Within r2SCAN, IrMn<sub>3</sub>Ag<sub>2</sub> intermetallic (Pm, No. 6) (-1% biaxial strain in the (001) plane) is found to have a magnetic moment of 0.65 Bohr magnetons per atom.
Within AM05, Fe2Ni (Immm) is found to have a magnetic moment of 1.94 Bohr magnetons per atom.
VPb2 (P6222) was studied in rMS-RPBEl (remark: not the ground state), where its magnetic moment equals 1.04 Bohr magnetons per atom.
CdI2-type Te<sub>2</sub>V was studied in r2SCAN+rVV10, where its magnetic moment equals 0.43 Bohr magnetons per atom.